| Compound | System | Functional | Remark | Dopant–vacancy pair binding energy, adjacent Cu vacancy, positive if attractive [eV] |
|---|---|---|---|---|
| K on Cu's site in amorphous Cu50Ta50 | mean over sites | RPBE on r²SCAN geometries | not checked against measurements; a learned potential made the glass; some hops differ from the host atom's; only 2 sites gave a value; sites were chosen for an easy hop of the host's atom | 0.78 |